DFT results

r2SCAN+rVV10 run on KMg2PCl2 (P-3m1) finished: crystal density = 2.04 g/cc, formation energy with respect to competing phases = 66 meV/atom, energy of cohesion = 3.40 eV atom⁻¹
r2SCAN+rVV10 run on Ca2Lu2S5 (Cm) finished: crystal density = 4.80 g/cc, energy of cohesion = 5.61 eV atom⁻¹
r2SCANh run on chalcopyrite-type P2SiZn finished: mean atomic volume = 18.9 Å³ per atom
r2SCAN run on BaSrZrO4 (Pbcm) finished: theoretical bandgap energy = 3.83 eV